First-principles data

According to vdW-DF3-opt1, a two-dimensional (2D) nanosheet of Ge1 S5 Se5 Sn4 [Cm] (2 ML) (remark: doubtful) has an ionization potential (IP) of 6.42 eV.

According to vdW-DF-cx, a two-dimensional (2D) nanosheet of PbFCl-type PbFI (1 ML) has an ionization potential (IP) of 6.67 eV.